Computed values

Calculations on NdS3Yb (Cmcm) with r2SCAN meta-GGA yield a maximum sphere-projected spin moment m_s without 4f moments on Nd of 0.72 Bohr magnetons and a total energy of the lowest non-AM ordering minus that of the lowest AM ordering of -17 meV per magnetic atom.